- CdCl₂ (R3̄m), 2D sheet, 3 layers: vdW-DF-cx ionization potential 8.02 eV
- ordered InTe₀.₅Se₀.₅ (P6₃mc), 2D sheet, 1 layer: HSE06+D3 (remark: doubtful) ionization potential 6.17 eV